First-principles data

the reaction CH3O* → CH3* + O* on Si-terminated MnP-type RhSi(011) (axes b < a < c)
functional: harmonic transition-state theory on RPBE//rev-vdW-DF2
log10 k_fwd (s⁻¹) at 200 °C: -12.1
log10 k_fwd (s⁻¹) at 300 °C: -7.8
log10 k_fwd (s⁻¹) at 400 °C: -4.8
log10(k_rev/s⁻¹) at 300 °C, per site at unit coverages: -6.7

surface reaction MoO(OH)* + H* → MoO* + H2O* on the Si-terminated Mo3Si(110) surface
functional: harmonic transition-state theory on optB88-vdW//rev-vdW-DF2
remark: the same calculation in rev-vdW-DF2 missed its lab check on barriers; the saddle is only one stage's, and another may be higher; DFT didn't follow the whole path
log10(k_f/s⁻¹) at 200 °C, per site at unit coverages: 2.4
log10(k_f/s⁻¹) at 300 °C, per site at unit coverages: 4.4
log10(k_f/s⁻¹) at 400 °C, per site at unit coverages: 5.8
log10(k_rev/s⁻¹) at 300 °C, per site at unit coverages: 10.7